Within GGA-PBEsol, the (100) surface of LaCuAl3 in I4mm (8.5 Å film) is found to have a DOS within ~0.2 eV of E_F of 0.632 states/eV per atom. Within GGA-PBEsol, a (010)-oriented monoclinic Si2CGe surface in Cm (6.8 Å thick film) is found to have a computed energy band gap of 0.3 eV. A (110) film of CsCl (about 8 Å thick, with Tl for the outermost Cs) was studied in PBE0@PBE, where its electron affinity equals 3.2 eV. Within GGA-PBE, MgHgS2 in P4/mmm is found to have a V/N of 20 Å3/atom. A neutral aluminum antisite on the rhodium site in tetragonal intermetallic RhCoAl2 in P4/mmm (32 atoms per supercell, pure elements as reference) was studied in GGA-PBEsol, where its formation enthalpy equals 2.5 eV. CuPt-type GaInP2 was studied in GGA-PBE, where its V/N equals 24 Å3/atom. a (110)-oriented tetragonal tantalum niobium selenide TaNbSe8 surface in P422 (12.5 Å thick film) was studied in r²SCAN+D3(BJ)-ATM (remark: doubtful), where its DOS at the Fermi level equals 0.219 states/eV per atom. Within PBE0@PBE, a sheet of Ge2TeS is found to have a VBM depth below vacuum of 4.9 eV. Within GGA-PBEsol, a neutral sulfur antisite on the rhenium site in rhombohedral Re3NbS4Te4 in R3m (24 atoms per supercell, pure elements as reference) is found to have a formation enthalpy of 2.6 eV. Within r²SCAN, a (010)-oriented monoclinic tungsten molybdenum carbide WMo2C3 surface in Cm (8.7 Å thick film) is found to have a workfunction of 4.4 eV. a (0001)-oriented dhcp Al surface (16.5 Å thick film) was studied in GGA-PBEsol, where its surface formation energy equals 1.0 J/m^2. Experiment gives Al (fcc, Fm-3m) a mean surface energy of 1.14 J/m². a (11-20)-oriented hexagonal intermetallic LaTiAl4 surface in P6/mmm (4.5 Å thick film) was studied in GGA-PBEsol, where its surface formation energy equals 1.3 J/m^2. Within GGA-PBE, a (10-10)-oriented hexagonal rhenium nitride Re2N surface in P63/mmc (9.8 Å thick film) (remark: doubtful: it includes the strain energy of another functional's geometry) is found to have a surface formation energy of 2.8 J/m^2. monoclinic Sn4S3Se2Te3 in Pm was studied in rVV10, where its DOS within ~0.4 eV of E_F equals 0.298 states/eV per atom. orthorhombic Sn2SSe in Pmn21 was studied in GGA-PBEsol, where its computed minimum vertical band gap equals 0.688 eV. A silicon atom occupying a phosphorus lattice site in monoclinic InPS4 in C2 (1-in-5 doping, with +0.75% equibiaxial strain parallel to (100)) was studied in GGA-PBEsol, where its a-axis length equals 7.984 Å, its lattice constant b equals 9.020 Å, its c-axis length equals 5.607 Å, its mean dopant–neighbour distance over the 4 closest atoms equals 2.124 Å and its relative variation of the volume per atom equals -0.417 %. Within GGA-PBEsol, tetragonal WGeSi in I4mm is found to have a min. optical phonon freq. at Γ (imag. as negative) of 186.7 1/cm. The (11-20) surface of Li4Ag2PbBi in R3m (4.7 Å film) was studied in GGA-PBEsol, where its workfunction equals 3.7 eV. Within MACE-MPA-0 (machine-learned potential), orthorhombic calcium magnesium cadmium oxide CaMg3CdO5 in Imm2 is found to have a bulk modulus K of 130 GPa. Within DFT-LDA, the (100) face of VO2(R) (9.1 Å thick film) (remark: doubtful) is found to have a workfunction of 6.1 eV. Measurements on VO2 (P21/c) find a work function of 4.81 eV. a (11-20)-oriented 2H-GaAs surface (12.0 Å thick film) was studied in GGA-PBE, where its VBM depth below vacuum equals 5.0 eV. When GaAs (F-43m) is measured, the ionisation energy is 5.56 eV. Within GGA-PBEsol, the (11-20) surface of CuPt-ordered Ga2PAs in R3m (3.9 Å film) is found to have a VBM depth below vacuum of 5.4 eV. a (010)-oriented orthorhombic titanium tantalum silicide TiTaSi4 surface in Amm2 (3.5 Å thick film) was studied in GGA-PBEsol, where its DOS within ~0.2 eV of E_F equals 0.983 states/eV per atom. a (001)-oriented monoclinic barium lanthanum zirconium oxide BaLa2ZrO6 surface in P21/c (9.0 Å thick film) was studied in GGA-PBEsol, where its electron affinity equals 1.8 eV. a (001)-oriented monoclinic SiGe surface in C2/c (d_slab = 4.8 Å, hydrogen termination) was studied in GGA-PBEsol, where its VBM depth below vacuum equals 4.8 eV. Within PBE+D3, a 2D form of rhombohedral GaInSSe in R3m (number of layers: 1) (remark: doubtful: it includes the strain energy of another functional's geometry) is found to have a ΔH_f of -0.5 eV per atom. Within HSE, a (11-20)-oriented rhombohedral MgPbSeTe surface in R3m (6.4 Å thick film) is found to have a computed minimum vertical band gap of 1.295 eV. a (111)-oriented Pd surface (17.9 Å thick film) was studied in GGA-PBEsol, where its surface formation energy equals 1.6 J/m^2. Experiment gives Pd (fcc, Fm-3m) a mean surface energy of 2.1 J/m². A (001) film of YNi (about 11 Å thick, with Cr for the outermost Ni) was studied in GGA-PBE, where its total magnetic moment per atom equals 0.5 μB/atom. A thin (110)-oriented layer of Mo (t ≈ 9 Å, outermost Mo atoms replaced with Ti) was studied in DFT-LDA, where its DOS within ~0.2 eV of E_F equals 1.568 states/eV per atom. Within PET-MAD-S 1.6 (machine-learned potential), InGa3AlAs5 in Imm2 is found to have a ΔH_f of -0.5 eV per atom. Within WC, a (110)-oriented fct PtFe surface (11.4 Å thick film) (remark: doubtful: it includes the strain energy of another functional's geometry) is found to have a surface formation energy of 2.7 J/m^2.